[HLE17] ordered Sn0.5Ge0.5 in P-3m1: DOS within ~0.2 eV of EF = 0.157 states/eV per atom, Fermi velocity averaged over the Fermi surface = 3.826 10⁵ m/s